{"compound": "RbMg3ZnPAs2", "space_group": "Pmm2, No. 25", "method": "hybrid DFT (HSE06)", "computed energy gap [eV]": 1.81}
{"compound": "VMoN", "space_group": "P4/nmm, No. 129", "system": "on the lattice of NbMoN", "method": "PET-OMAD-S (machine-learned potential)", "lowest q = 0 optical phonon frequency ν_opt (minus sign if imaginary) [cm-1]": 127.2}
{"compound": "Na4Ni3Pd3", "space_group": "Cm", "method": "DFT (LDA)", "remark": "doubtful: it includes the strain energy of another functional's geometry", "heat of formation [eV/atom]": 0.26}
{"compound": "SrPdZnAl2", "space_group": "I4mm", "method": "r²SCAN-L", "heat of formation [eV/atom]": -0.52}
{"compound": "CrSnO2", "space_group": "P63/mmc, No. 194", "system": "-0.75% biaxial strain in the (11-20) plane", "method": "DFT-PBEsol", "volume per atom [Å3/atom]": 13.0}
{"compound": "ordered SnS0.5SeTe0.5", "space_group": "P3m1, No. 156", "method": "r²SCAN+D3(BJ)", "volume per atom [Å3/atom]": 26.7}
{"compound": "LaYSc2Au4Al4", "space_group": "C2/m, No. 12", "system": "on the lattice of LaYSc2Au4Ga4", "method": "PET-OMAD-S (machine-learned potential)", "lowest q = 0 optical phonon frequency ν_opt (minus sign if imaginary) [cm-1]": 45.95}
{"compound": "Ni2AuIn2", "space_group": "P3m1, No. 156", "method": "WC", "heat of formation [eV/atom]": -0.16}
{"compound": "TiMo7", "space_group": "P4/mmm", "system": "-3% biaxial strain in the (001) plane, other dimensions held", "method": "DFT-PBEsol", "remark": "without LO-TO splitting", "highest optical phonon frequency at Γ [cm-1]": 333}
{"compound": "Ta3Cu2Al3", "space_group": "P3m1, No. 156", "method": "TM", "density of electronic states g(E) within roughly 0.2 eV on either side of the Fermi level [states/eV per atom]": 0.414}
{"compound": "Zr4RuCu", "space_group": "P4/mmm, No. 123", "method": "DFT (r2SCAN)", "heat of formation [eV/atom]": -0.29}
{"compound": "Na2In2OSe3", "space_group": "C2, No. 5", "system": "on the lattice of Na2Ga2OSe3", "method": "DFT-PBEsol", "remark": "doubtful", "average electronic part of the relative permittivity": 5.861, "static refractive index n(0) averaged over directions": 2.421}